First-principles data

F on O's site in amorphous In-Ga oxide (In:Ga = 1:5) (at an O site originally bonded to Ga at 1.85 Å, Ga at 1.90 Å, Ga at 1.91 Å) was studied in HISS (remark: a learned potential made the glass; not checked against measurements; one site in one model), where its Fermi level, counted upwards from the conduction band minimum, at which the ion takes two electrons and parts into a neutral O vacancy and a distant ion (charge +1) equals -0.07 eV.

Within HISS, the Cl_O defect in a-Ga-Zn-O (Ga/Zn = 5/1) (on a threefold-coordinated O site with Ga neighbors at 1.84, 1.92 and 1.96 Å in the pristine host) (remark: a learned potential made the glass; not checked against measurements; one site in one model) is found to have a Fermi level, counted upwards from the conduction band minimum, at which the ion takes two electrons and parts into a neutral O vacancy and a distant ion (charge +1) of -0.22 eV.

Within HSE06, substitutional F at the O site in a-InGaZnO with In:Ga:Zn = 3:1:1 (where the host O had one 1.87 Å bond to Ga and three bonds to In of 2.18, 2.25 and 2.30 Å) (remark: a learned potential made the glass; not checked against measurements; one site in one model) is found to have a Fermi level, counted upwards from the conduction band minimum, at which the ion takes two electrons and parts into a neutral O vacancy and a distant ion (charge +1) of 0.80 eV.

the F_O defect in a-Ga-Zn-O (Ga/Zn = 1/2) (on O site, pre-defect bond distances to Ga/Zn/Zn = 1.82/1.92/1.99 Å) was studied in r²SCAN (remark: a learned potential made the glass; not checked against measurements; one site in one model), where its Fermi level, counted upwards from the conduction band minimum, at which the ion takes two electrons and parts into a neutral O vacancy and a distant ion (charge +1) equals 0.52 eV.

the Cl_O defect in a-Ga-Zn-O (Ga/Zn = 2/1) (on a threefold-coordinated O site with Ga neighbors at 1.87, 1.90 and 1.94 Å in the pristine host) was studied in DD-PBE0 (remark: a learned potential made the glass; not checked against measurements; one site in one model), where its Fermi level, counted upwards from the conduction band minimum, at which the ion takes two electrons and parts into a neutral O vacancy and a distant ion (charge +1) equals -0.63 eV.

Within HSE06, Cl on O's site in amorphous In-Ga oxide (In:Ga = 1:2) (at an O site originally bonded to Ga at 1.83 Å, In at 2.06 Å, In at 2.15 Å) (remark: a learned potential made the glass; not checked against measurements; one site in one model) is found to have a Fermi level, counted upwards from the conduction band minimum, at which the ion takes two electrons and parts into a neutral O vacancy and a distant ion (charge +1) of 0.29 eV.

the F_O defect in a-In-Ga-O (In/Ga = 2/1) (O site, first shell in the undefected cell: 2 Ga at 1.92, 1.93 Å + 2 In at 2.12, 2.17 Å) was studied in HSE06 (relaxed in HSE06) (remark: a learned potential made the glass; not checked against measurements; one site in one model), where its Fermi level, counted upwards from the conduction band minimum, at which the ion takes two electrons and parts into a neutral O vacancy and a distant ion (charge +1) equals 0.71 eV.

Within HSE06 (relaxed in HSE06), Cl on O's site in amorphous In-Ga-Zn oxide (In:Ga:Zn = 1:1:2) (at an O site originally bonded to Ga at 1.90 Å, Zn at 2.08 Å, In at 2.09 Å, Zn at 2.25 Å) (remark: a learned potential made the glass; not checked against measurements; one site in one model; a lower form exists; includes a lasting rearrangement of the glass) is found to have a Fermi level, counted upwards from the conduction band minimum, at which the ion takes two electrons and parts into a neutral O vacancy and a distant ion (charge +1) of -0.05 eV.

the F_O defect in a-In-Zn-O (In/Zn = 2/1) (on a threefold-coordinated O site with In neighbors at 2.05, 2.11 and 2.13 Å in the pristine host) was studied in HSE06 (remark: a learned potential made the glass; not checked against measurements; one site in one model; includes a lasting rearrangement of the glass), where its Fermi level, counted upwards from the conduction band minimum, at which the ion takes two electrons and parts into a neutral O vacancy and a distant ion (charge +1) equals 0.79 eV.

substitutional F at the O site in a-InGaZnO with In:Ga:Zn = 1:2:1 (O site originally coordinated by two Ga at 1.84 and 1.87 Å and one Zn at 2.33 Å) was studied in HSE06 (relaxed in HSE06) (remark: a learned potential made the glass; not checked against measurements; one site in one model), where its Fermi level, counted upwards from the conduction band minimum, at which the ion takes two electrons and parts into a neutral O vacancy and a distant ion (charge +1) equals 0.53 eV.